Calculated properties

Q: What does SevenNet-l3i5 (machine-learned potential) give for LuAgOSe (#129)?
A: The wavenumber of the lowest-lying optical phonon at the Brillouin zone centre (negative if imaginary) is 12.62 cm^-1.

Task: estimate the PET-MAD-S 1.6 (machine-learned potential) result for SrMgPd2Cd (#119).
Answer: wavenumber of the lowest-lying optical phonon at the Brillouin zone centre (negative if imaginary) 87.16 cm^-1

Q: What does SevenNet-l3i5 (machine-learned potential) give for Co7Ni2Cu (#156)?
A: The wavenumber of the lowest-lying optical phonon at the Brillouin zone centre (negative if imaginary) is 39.12 cm^-1.

Task: estimate the DFT-PBEsol result for NaAgO2 (#63).
Answer: wavenumber of the lowest-lying optical phonon at the Brillouin zone centre (negative if imaginary) 69.00 cm^-1

Task: estimate the DFT-PBEsol result for Pb2ZrHfO6 (P4mm).
Answer: wavenumber of the lowest-lying optical phonon at the Brillouin zone centre (negative if imaginary) -56.19 cm^-1, average electronic part of the relative permittivity 6.168, n_∞ (orientational average) 2.484 and double refraction (n_e − n_o) -0.076

Task: estimate the WC result for WRu2Zn (#123).
Answer: wavenumber of the lowest-lying optical phonon at the Brillouin zone centre (negative if imaginary) 111.7 cm^-1

Q: What does DFT-PBEsol give for ordered Cs0.5Rb0.5H (#123) (under biaxial strain of -2.4% in the (110) plane)?
A: The wavenumber of the lowest-lying optical phonon at the Brillouin zone centre (negative if imaginary) is 24.96 cm^-1, the average electronic part of the relative permittivity is 3.789 and the n_∞ (orientational average) is 1.946.

Q: What does SevenNet-0 (machine-learned potential) give for PtIrGeSi (#6)?
A: The wavenumber of the lowest-lying optical phonon at the Brillouin zone centre (negative if imaginary) is 30.73 cm^-1.